Formula, System, Theory, Remark, Migration barrier of the pair of substitutional Bi and a vacancy on Rh sites (along [-101]) [eV], Migration barrier of the pair of substitutional Bi and a vacancy on Rh sites (along [1-21]) [eV]
Bi diffusion along the coincidence interface of Rh(111) with Al-terminated α-Al2O3(0001), "matched at 3:1 surface cells, rotated by 30°, Al2O3 strained by -2.2% and -2.2%", DFT (PBEsol), the same calculation in r2SCAN missed its lab check; an idealized interface; the cell's two interfaces act on each other across the thin layer, 2.21, 2.21